Task: estimate the HSE06 on r2SCAN geometries result for a Ga atom (bonded to 4 O; 3.28 Å from the defect) at an O vacancy (charge +2; the missing O was bonded to 2 In and 1 Ga; nearest metals In at 2.1 Å, In at 2.3 Å, Ga at 2.7 Å, Ga at 3.3 Å and Ga at 3.9 Å) in underdense amorphous InGaZnO4 of density 4.75 g/cm³ (remark: such values missed their lab check; a learned potential made the glass).
Answer: ⁷¹Ga NMR quadrupolar coupling parameter C_Q 10.8 MHz